When Sb on Cd's site in wurtzite CdSe (space group P63mc) (with the pure elements as reservoirs) is calculated with rev-vdW-DF2 with HSE06 band edges (remark: not checked against measurements), the ΔHf (EF = E_VBM + Eg/2) is 1.41 eV and the favoured charge state with the Fermi energy at the middle of the band gap is 1 e.
When interstitial Au in β-Ga2O3 (space group C2/m) (with the pure elements as reservoirs) is calculated with rev-vdW-DF2 with HSE06 band edges (remark: a lower state may be missing; not checked against measurements), the ΔHf (EF = E_VBM + Eg/2) is 4.15 eV and the favoured charge state with the Fermi energy at the middle of the band gap is 1 e.
We ran rev-vdW-DF2 with HSE06 band edges on La replacing As in diarsenic triselenide (space group C2/m) (4i lattice site bonded to 3 Se, mean bond length 2.47 Å, formation energies referenced to the elements in their standard phases) (remark: not checked against measurements) and found that its ΔHf (EF = E_VBM + Eg/2) is -3.98 eV and its favoured charge state with the Fermi energy at the middle of the band gap is 0.00 e.
We ran rev-vdW-DF2 with HSE06 band edges on Co replacing Zn in zinc monoselenide (chemical potentials referenced to the elemental phases) (remark: not checked against measurements) and found that its ΔHf (EF = E_VBM + Eg/2) is 1.62 eV and its favoured charge state with the Fermi energy at the middle of the band gap is 0.00 e.
When Hf replacing Ge in ordered Ge₀.₂₅Si₀.₇₅ (space group P4̄m2) (ordered alloy, chemical potentials referenced to the elemental phases) is calculated with HSE06 hybrid DFT (remark: a hybrid suits this metal reservoir poorly; not checked against measurements), the ΔHf (EF = E_VBM + Eg/2) is 2.48 eV, the favoured charge state with the Fermi energy at the middle of the band gap is 0.00 e and the formation energy in the 0 charge state with the Fermi level at the valence band maximum is 2.48 eV.
We ran HSE06 hybrid DFT on In replacing Ta in B-ditantalum pentoxide (chemical potentials referenced to the elemental phases) (remark: a hybrid suits this metal reservoir poorly; not checked against measurements) and found that its ΔHf (EF = E_VBM + Eg/2) is 6.58 eV, its favoured charge state with the Fermi energy at the middle of the band gap is -2 e, its formation energy in the 0 charge state with the Fermi level at the valence band maximum is 9.14 eV, its formation energy in the -1 charge state with the Fermi level at the valence band maximum is 10.08 eV and its formation energy in the -2 charge state with the Fermi level at the valence band maximum is 11.34 eV.
When interstitial Al in alpha-tellurium(IV) oxide (chemical potentials referenced to the elemental phases) is calculated with rev-vdW-DF2 with HSE06 band edges (remark: a lower state may be missing; not checked against measurements), the ΔHf (EF = E_VBM + Eg/2) is -2.71 eV and the favoured charge state with the Fermi energy at the middle of the band gap is 3 e.
When Sc on Ti's site in anatase TiO2 (space group I41/amd) (with the pure elements as reservoirs) is calculated with HSE06 hybrid DFT (remark: a hybrid suits this metal reservoir poorly; not checked against measurements), the ΔHf (EF = E_VBM + Eg/2) is 0.67 eV, the favoured charge state with the Fermi energy at the middle of the band gap is -1 e, the formation energy in the +3 charge state with the Fermi level at the valence band maximum is -1.17 eV, the formation energy in the +2 charge state with the Fermi level at the valence band maximum is -0.28 eV and the formation energy in the -1 charge state with the Fermi level at the valence band maximum is 2.51 eV.
We ran rev-vdW-DF2 with HSE06 band edges on interstitial Ti in hexagonal boron nitride (chemical potentials referenced to the elemental phases) (remark: a lower state may be missing; not checked against measurements) and found that its ΔHf (EF = E_VBM + Eg/2) is 2.72 eV and its favoured charge state with the Fermi energy at the middle of the band gap is 1 e.
We ran rev-vdW-DF2 with HSE06 band edges on interstitial Al in germanium (chemical potentials referenced to the elemental phases) (remark: an unsure finite-size correction; a lower state may be missing; not checked against measurements) and found that its ΔHf (EF = E_VBM + Eg/2) is 2.70 eV and its favoured charge state with the Fermi energy at the middle of the band gap is 1 e.
We ran rev-vdW-DF2 with HSE06 band edges on interstitial N in MgO (space group Fm-3m) (with the pure elements as reservoirs) (remark: a lower state may be missing; not checked against measurements) and found that its ΔHf (EF = E_VBM + Eg/2) is 6.45 eV and its favoured charge state with the Fermi energy at the middle of the band gap is 0.00 e.
We ran rev-vdW-DF2 with HSE06 band edges on Cr replacing Ge in alpha-quartz germanium(IV) oxide (space group P3₁21) (chemical potentials referenced to the elemental phases) (remark: not checked against measurements) and found that its ΔHf (EF = E_VBM + Eg/2) is -0.59 eV and its favoured charge state with the Fermi energy at the middle of the band gap is 1 e.
When interstitial Ta in 2H-moly disulfide (chemical potentials referenced to the elemental phases) is calculated with HSE06 hybrid DFT (remark: a lower state may be missing; a hybrid suits this metal reservoir poorly; not checked against measurements), the ΔHf (EF = E_VBM + Eg/2) is 3.58 eV, the favoured charge state with the Fermi energy at the middle of the band gap is 2 e, the formation energy in the +3 charge state with the Fermi level at the valence band maximum is 1.98 eV, the formation energy in the +2 charge state with the Fermi level at the valence band maximum is 2.13 eV, the formation energy in the +1 charge state with the Fermi level at the valence band maximum is 3.18 eV and the formation energy in the -1 charge state with the Fermi level at the valence band maximum is 5.51 eV.
We ran HSE06 hybrid DFT on Ca on Zr's site in ZrO2 (space group P42/nmc) (with the pure elements as reservoirs) (remark: a hybrid suits this metal reservoir poorly; not checked against measurements) and found that its ΔHf (EF = E_VBM + Eg/2) is 3.38 eV, its favoured charge state with the Fermi energy at the middle of the band gap is -2 e, its formation energy in the 0 charge state with the Fermi level at the valence band maximum is 6.23 eV and its formation energy in the -2 charge state with the Fermi level at the valence band maximum is 9.12 eV.
When N on As's site in In3AlAs4 (space group P-43m) (an ordered alloy, with the pure elements as reservoirs) is calculated with r2SCAN+rVV10 with HSE06 band edges (remark: not checked against measurements), the ΔHf (EF = E_VBM + Eg/2) is 1.06 eV and the favoured charge state with the Fermi energy at the middle of the band gap is 0.00 e.
When interstitial Si in ordered Hf₀.₅Zr₀.₅O₂ (space group P1̄) (ordered alloy, chemical potentials referenced to the elemental phases) is calculated with r2SCAN with HSE06 band edges (remark: a lower state may be missing; an unsure finite-size correction; not checked against measurements), the ΔHf (EF = E_VBM + Eg/2) is 0.35 eV and the favoured charge state with the Fermi energy at the middle of the band gap is 4 e.
When Ba on C's site in 3C-SiC (space group F-43m) (with the pure elements as reservoirs) is calculated with r2SCAN with HSE06 band edges (remark: not converged with the cell's size; not checked against measurements), the ΔHf (EF = E_VBM + Eg/2) is 10.83 eV and the favoured charge state with the Fermi energy at the middle of the band gap is 2 e.
We ran rev-vdW-DF2 with HSE06 band edges on Br replacing O in hexagonal lanthanum sesquioxide (site 1a, first shell 6 × La and 6 × O at 2.94 Å on average, μi = μi(elemental)) (remark: a lower state may be missing; not checked against measurements) and found that its ΔHf (EF = E_VBM + Eg/2) is 2.96 eV and its favoured charge state with the Fermi energy at the middle of the band gap is 1 e.
We ran rev-vdW-DF2 with HSE06 band edges on interstitial Cr in indium monophosphide (chemical potentials referenced to the elemental phases) (remark: a lower state may be missing; not checked against measurements) and found that its ΔHf (EF = E_VBM + Eg/2) is 1.67 eV and its favoured charge state with the Fermi energy at the middle of the band gap is 1 e.
We ran HSE06 hybrid DFT on Fe on Ge's site in alpha-GeTe (space group R3m) (with the pure elements as reservoirs) (remark: a hybrid suits this metal reservoir poorly; not checked against measurements) and found that its ΔHf (EF = E_VBM + Eg/2) is -0.24 eV, its favoured charge state with the Fermi energy at the middle of the band gap is 0.00 e, its formation energy in the 0 charge state with the Fermi level at the valence band maximum is -0.24 eV and its formation energy in the -1 charge state with the Fermi level at the valence band maximum is 0.42 eV.
We ran r2SCAN with HSE06 band edges on interstitial Co in zinc monoxide (chemical potentials referenced to the elemental phases) (remark: a lower state may be missing; not checked against measurements) and found that its ΔHf (EF = E_VBM + Eg/2) is 1.51 eV and its favoured charge state with the Fermi energy at the middle of the band gap is 2 e.
We ran r2SCAN+rVV10 with HSE06 band edges on interstitial W in rhombohedral indium(II) selenide (best-case growth conditions for incorporation, μ_W = 0 eV with the elemental standard state as zero) (remark: a lower state may be missing; not checked against measurements) and found that its ΔHf (EF = E_VBM + Eg/2) is 4.69 eV.
When Si replacing W in 2H-tungsten(IV) sulfide (chemical potentials referenced to the elemental phases) is calculated with HSE06 hybrid DFT (remark: a hybrid suits this metal reservoir poorly; not checked against measurements), the ΔHf (EF = E_VBM + Eg/2) is 3.96 eV, the favoured charge state with the Fermi energy at the middle of the band gap is -1 e, the formation energy in the 0 charge state with the Fermi level at the valence band maximum is 4.40 eV, the formation energy in the -1 charge state with the Fermi level at the valence band maximum is 4.76 eV and the formation energy in the -2 charge state with the Fermi level at the valence band maximum is 5.61 eV.
When Pt replacing W in 2H-tungsten(IV) selenide (space group P6₃/mmc) (chemical potentials referenced to the elemental phases) is calculated with rev-vdW-DF2 with HSE06 band edges (remark: not checked against measurements), the ΔHf (EF = E_VBM + Eg/2) is 3.52 eV and the favoured charge state with the Fermi energy at the middle of the band gap is 0.00 e.
When W replacing Y in YAl₃N₄ (space group Cm) (ordered alloy, chemical potentials referenced to the elemental phases) is calculated with HSE06 hybrid DFT (remark: a hybrid suits this metal reservoir poorly; not checked against measurements), the ΔHf (EF = E_VBM + Eg/2) is 2.29 eV, the favoured charge state with the Fermi energy at the middle of the band gap is 2 e, the formation energy in the +3 charge state with the Fermi level at the valence band maximum is -3.08 eV, the formation energy in the +2 charge state with the Fermi level at the valence band maximum is -1.45 eV, the formation energy in the +1 charge state with the Fermi level at the valence band maximum is 0.81 eV and the formation energy in the 0 charge state with the Fermi level at the valence band maximum is 3.75 eV.
When Fe at a substitutional site in elemental silicon (chemical potentials referenced to the elemental phases) is calculated with rev-vdW-DF2 with HSE06 band edges (remark: not checked against measurements), the ΔHf (EF = E_VBM + Eg/2) is 2.26 eV and the favoured charge state with the Fermi energy at the middle of the band gap is -1 e.
We ran r2SCAN with HSE06 band edges on Bi replacing Sn in ordered inverse spinel dizinc stannate (space group P4₁22) (chemical potentials referenced to the elemental phases) (remark: not checked against measurements) and found that its ΔHf (EF = E_VBM + Eg/2) is 2.50 eV and its favoured charge state with the Fermi energy at the middle of the band gap is 1 e.
When Pb on Ga's site in ZnInGaO4 (space group R3m) (with the pure elements as reservoirs) is calculated with HSE06 hybrid DFT (remark: a lower state may be missing; not checked against measurements), the ΔHf (EF = E_VBM + Eg/2) is 3.46 eV, the favoured charge state with the Fermi energy at the middle of the band gap is 1 e, the formation energy in the +1 charge state with the Fermi level at the valence band maximum is 1.95 eV, the formation energy in the 0 charge state with the Fermi level at the valence band maximum is 4.54 eV and the formation energy in the -1 charge state with the Fermi level at the valence band maximum is 7.27 eV.
We ran r2SCAN with HSE06 band edges on O replacing N in α-trisilicon tetranitride (Wyckoff 6c, CN = 3 (Si), d_avg = 1.73 Å, μi = μi(elemental phase)) (remark: not checked against measurements) and found that its ΔHf (EF = E_VBM + Eg/2) is -0.71 eV and its favoured charge state with the Fermi energy at the middle of the band gap is 1 e.
We ran r2SCAN with HSE06 band edges on interstitial H in zircon-type ZrSiO₄ (chemical potentials referenced to the elemental phases) (remark: a lower state may be missing; not checked against measurements) and found that its ΔHf (EF = E_VBM + Eg/2) is 0.60 eV and its favoured charge state with the Fermi energy at the middle of the band gap is 1 e.
We ran rev-vdW-DF2 with HSE06 band edges on Sc replacing Ce in ceria (ceric oxide) (chemical potentials referenced to the elemental phases) (remark: not checked against measurements) and found that its ΔHf (EF = E_VBM + Eg/2) is 2.21 eV and its favoured charge state with the Fermi energy at the middle of the band gap is -1 e.
We ran HSE06 hybrid DFT on H replacing S in wurtzite cadmium monosulfide (space group P6₃mc) (chemical potentials referenced to the elemental phases) (remark: not checked against measurements) and found that its ΔHf (EF = E_VBM + Eg/2) is 2.23 eV, its favoured charge state with the Fermi energy at the middle of the band gap is 1 e and its formation energy in the +1 charge state with the Fermi level at the valence band maximum is 1.11 eV.